formula & functional & remark & reaction barrier referenced to the separately adsorbed reactants [eV] \\
\hline
elementary step cyclo[C(C(C)(CH$_{2}$))CCC(CH$_{3}$)(O)CHCH]* + O* -> cyclo[C(C(C)(CH))CCC(CH$_{3}$)(O)CHCH]* + OH* on the Ru(10$\bar{1}$1) surface & RPBE//rev-vdW-DF2 & - & 1.89 \\
the reaction CH3C(CH2)N* + O* → CH3C(CH)N* + OH* on Mo(110) & rev-vdW-DF2 & this method missed its lab check & 1.26 \\